DFT results

CrPS₃Te (C2/m), free-standing 2D crystal, 1 monolayer; HSE; conduction-band effective mass: 0.38 mₑ
Ti₅In₃ (P6₃/mcm), neutral V_Ti center (8-fold site), 32-atom simulation cell; r2SCAN+SOC; average DOS within approximately ±0.4 eV of the Fermi level: 1.172 states/eV per atom
TcBr3 (Pmmn), W substituting for Tc, 12.5% W; HSE; average DOS within approximately ±0.4 eV of the Fermi level: 0.417 states/eV per atom
GeSb₂Te₄ (GST-124) (R3m), Mg_Ge center, 1 in every 4 substituted; HISS; computed widest band gap in the vicinity of the Fermi level: 0.466 eV; computed gap between the highest occupied and lowest unoccupied levels: 0.466 eV